Zr3TiO8 (#215), at a pressure of 7.5 GPa / DD-r2SCANH / theoretical minimum direct band gap 5.650 eV